DFT results

MACE-MPA-0 (machine-learned potential) predicts that AsGe2Sn in Pmm2 has an atomic volume of 21.7 A^3/atom. MACE-MPA-0 (machine-learned potential) predicts that FeIr2NiTi4 in R-3m has an atomic volume of 14.4 A^3/atom. rSCAN predicts that ordered Ga0.5Al0.5P in P-4m2 (-1.2% isotropic strain within the (110) plane) has an atomic volume of 20.2 A^3/atom. DFT-PBE gives Zr5CrSb9 in P4/n an atomic volume of 23.8 A^3/atom. MACE-MPA-0 (machine-learned potential) gives In3N6Sc2Y in Cm (-2.4% isotropic strain within the (001) plane) an atomic volume of 12.5 A^3/atom. DFT-PBEsol predicts that PdPtSn8 in C222 (-1% [100] uniaxial strain) has an atomic volume of 23.3 A^3/atom. r2SCAN+rVV10 gives ReCl6 in R-3 (at 6 GPa) an atomic volume of 19.9 A^3/atom. r2SCAN+rVV10 gives BeBrCl in Pbam (-3% [001] uniaxial strain) an atomic volume of 23.7 A^3/atom.